ScCuGe (P6̄2m) (compare: elements) was studied in DFT (PBE), where its electronic band gap at the PBE level equals 0.00 eV.
Within DFT (PBE), Ba₃Y₂UO₉ (P6₃/mmc) (compare: mixture) is found to have an electronic band gap at the PBE level of 1.80 eV.
Within DFT (PBE), Rb₂KScF₆ (R3) (compare: structure) is found to have an electronic band gap at the PBE level of 6.32 eV.
GdPtSn (F-43m) (compare: structure) was studied in DFT (PBE), where its electronic band gap at the PBE level equals 0.00 eV.
SrPdH₃ (Pm3̄m) (compare: elements) was studied in DFT (PBE), where its electronic band gap at the PBE level equals 0.00 eV.
Within DFT (PBE), Ta₄MnB₅ (Cmcm) (compare: mixture) is found to have an electronic band gap at the PBE level of 0.00 eV.
Within DFT (PBE), LiAlC (Pnma) (compare: mixture) is found to have an electronic band gap at the PBE level of 0.91 eV.
KOH·2H2O (P4mm) (compare: mixture) was studied in DFT (PBE), where its electronic band gap at the PBE level equals 4.46 eV.
Within DFT (PBE), Ti₂B₂C (R3̄m) (compare: mixture) is found to have an electronic band gap at the PBE level of 0.00 eV.
Within DFT (PBE), CaNi₃O₆ (C2/m) (compare: mixture) is found to have an electronic band gap at the PBE level of 0.00 eV.
ZnPdF6 (R-3) (compare: mixture) was studied in DFT (PBE), where its electronic band gap at the PBE level equals 1.56 eV.
Within DFT (PBE), BaAuO2Br (Ama2) (compare: mixture) is found to have an electronic band gap at the PBE level of 1.07 eV.
As measured, HfO2 (amorphous) has a band gap of 5.7 eV (electron energy loss spectroscopy). HfO2 (P-62m) (compare: structure) was studied in DFT (PBE), where its electronic band gap at the PBE level equals 2.18 eV.
Measurements on PdBi2 (phase not stated) find a band gap of 0 eV (a metal, no gap). PdBi₂ (Pa3̄) (compare: structure) was studied in DFT (PBE), where its electronic band gap at the PBE level equals 0.00 eV.
Within DFT (PBE), Rb₂Sc₂SnSe₅ (P2₁/m) (compare: mixture) is found to have an electronic band gap at the PBE level of 1.17 eV.